Simulation summary

With DFT-r2SCAN, we obtain for an unsupported (112) film with a thickness of 1.09 nm, made of niobium phosphide (NbP) (I4₁md, no. 109) (asymmetric slab of 10 atomic layers, Nb-terminated top surface) (remark: this method missed its lab check on elements' work functions; magnetic here, unlike the bulk, perhaps spuriously) a mean work function φ (upper and lower surfaces) of 4.08 eV.